{"compound": "Pr₃B₂O₆Cl₃", "space_group": "No. 176", "method": "DFT-HSE06", "remark": "4f levels left out", "calculated band gap [eV]": 6.34}
{"compound": "AcSiBO₅", "space_group": "No. 152", "method": "DFT-HSE06", "calculated band gap [eV]": 6.96}
{"compound": "NiTlSO₄", "space_group": "No. 11", "method": "DFT-HSE06", "calculated band gap [eV]": 2.16}
{"compound": "potassium dysprosium bismuth telluride K₂DyBiTe₄", "space_group": "No. 10", "method": "r2SCAN+rVV10", "remark": "4f levels left out", "calculated band gap [eV]": 1.90}
{"compound": "CrNdOSe₂", "space_group": "No. 12", "method": "DFT-HSE06", "remark": "4f levels left out", "calculated band gap [eV]": 0.25}
{"compound": "petedunnite (ZnCaSi₂O₆)", "space_group": "No. 15", "method": "GW (G0W0@r2SCAN)", "calculated band gap [eV]": 7.35}
{"compound": "ordered Rb₀.₅K₀.₅PbSb", "space_group": "No. 156", "method": "DFT-HSE06", "calculated band gap [eV]": 0.64}
{"compound": "calcium iron fluoride CaFeF₆", "space_group": "No. 2", "method": "DFT-HSE06", "calculated band gap [eV]": 2.19}
{"compound": "Mn-Pd-In compound MnPd₁₂In₃", "space_group": "No. 123", "method": "DFT-r2SCAN", "calculated band gap [eV]": 0.00}
{"compound": "CoThF6", "space_group": "R-3", "method": "DFT-HSE06", "calculated band gap [eV]": 5.20}
{"compound": "RbK2Gd(AsO4)2", "space_group": "P-3m1", "method": "DFT-HSE06", "calculated band gap [eV]": 5.75}
{"compound": "sodium barium calcium nitride Na₁₄Ba₁₄CaN₆", "space_group": "No. 225", "method": "DFT-r2SCAN", "calculated band gap [eV]": 0.00}
{"compound": "C₂₀H₁₆N₆O₈S₂", "space_group": "No. 2", "method": "DFT-HSE06", "calculated band gap [eV]": 2.25}
{"compound": "vacancy-ordered double perovskite SnCs₂Br₆", "space_group": "No. 225", "method": "DFT-HSE06", "calculated band gap [eV]": 2.36}
{"compound": "RbSrB₃H₁₂", "space_group": "No. 33", "method": "DFT-HSE06", "calculated band gap [eV]": 7.15}
{"compound": "francium holmium sulfide FrHo₅S₈", "space_group": "No. 12", "method": "DFT-HSE06", "remark": "4f levels left out", "calculated band gap [eV]": 3.00}
{"compound": "Li2CaPbCl6", "space_group": "R3", "method": "DFT-r2SCAN", "calculated band gap [eV]": 4.55}
{"compound": "calcium indium oxide CaIn₂O₄", "space_group": "No. 63", "method": "GW (G0W0@r2SCAN)", "calculated band gap [eV]": 3.61, "lab value": "CaIn2O4 (Pnma): band gap 3.2 eV (powder, approximate, RuO2-loaded photocatalyst)"}
{"compound": "sulvanite NbCu₃Te₄", "method": "DFT-HSE06", "calculated band gap [eV]": 1.52}
{"compound": "Cu3GeCl2F6", "space_group": "C2/m", "method": "DFT-HSE06", "calculated band gap [eV]": 0.00}
{"compound": "nickel germanide Ni₂Ge", "space_group": "No. 129", "method": "DFT-HSE06", "calculated band gap [eV]": 0.00}
{"compound": "Co3(N2H4)2(N3)6", "space_group": "P21/c", "method": "DFT-HSE06", "calculated band gap [eV]": 3.36}
{"compound": "VS3", "space_group": "P21/m", "method": "DFT-HSE06", "calculated band gap [eV]": 1.54}
{"compound": "NpCsSeS", "space_group": "No. 164", "method": "DFT-HSE06", "calculated band gap [eV]": 0.99}
{"compound": "CaCu3Mn2Ru2O12", "space_group": "C2/m", "method": "DFT-HSE06", "calculated band gap [eV]": 0.32}
{"compound": "Th-Cu-Au-Al compound Th₂CuAuAl₆", "space_group": "No. 99", "method": "DFT-r2SCAN", "calculated band gap [eV]": 0.00}
{"compound": "johannsenite (MnCaSi₂O₆)", "method": "GW (G0W0@r2SCAN)", "calculated band gap [eV]": 5.39}
{"compound": "barium cadmium titanium oxide Ba₃CdTi₂O₈", "space_group": "No. 164", "method": "DFT-HSE06", "calculated band gap [eV]": 5.55}
{"compound": "Ac2IrO6", "space_group": "P21/c", "method": "DFT-HSE06", "calculated band gap [eV]": 1.99}
{"compound": "potassium plutonium iodide KPuI₆", "space_group": "No. 148", "method": "r2SCAN+rVV10", "calculated band gap [eV]": 0.40}
{"compound": "C₁₄H₁₄CuIN₂O₂", "space_group": "No. 7", "method": "DFT-HSE06", "calculated band gap [eV]": 1.65}
{"compound": "erbium chromium boride ErCrB₄", "space_group": "No. 55", "method": "DFT-r2SCAN", "remark": "4f levels left out", "calculated band gap [eV]": 0.00}